Calculated properties

When hydrogen substituting for oxygen (H_O) in amorphous InGaZnO4 generated with a cooling rate of 3 K/ps (E_F = CBM, chemical-potential references ½O2, ½H2) is calculated with HISS (remark: a learned potential made the glass; not checked against measurements), the formation energy standard deviation among defect sites, charge +1 is 0.44 eV.